Computed values

Calculations on CuMg2AlSe4 (I-4, No. 82) with r2SCAN+rVV10 yield a volume per atom of 23.6 Å3/atom.

Calculations on AgMg2GaTe4 (I-42m) with r2SCAN+rVV10, without spin-orbit coupling, over all directions yield a me* of 0.24 m_0.

Calculations on a (11-2)-oriented BaCaFeN2 surface (C2/m, No. 12) with DFT-r2SCAN yield a specific surface energy of 0.69 J/m².

Calculations on hexagonal dicobalt germanide with DFT-r2SCAN yield a maximum atomic magnetic moment μ_max of 1.57 μB, a μ0M of 0.00 T, an absolute spin polarisation at the Fermi level of 0.00 % and an energetic preference for ferromagnetism over the lowest-lying alternative ordering of -34 meV per magnetic atom.